First-principles data

1. SnTe₄W, free-standing 2D crystal: DFT-PBEsol work function φ 4.76 eV
2. HfZrSn2Se8, sheet, +2.4% uniaxial strain along a shortest lattice vector: DFT-PBEsol work function φ 5.89 eV